Computed values

TiNCl2* dissociation into TiCl2* and N* on the N/Ti-terminated TiN(100) surface was studied in rev-vdW-DF2, where its r(Ti···N) of the scissile bond in the transition structure equals 3.04 Å, its imaginary frequency of the transition state (magnitude, rigid slab) equals 59 cm⁻¹, its q_ads(TS), net Bader charge equals -0.77 e and its ZPVE correction to the forward barrier height equals -0.03 eV.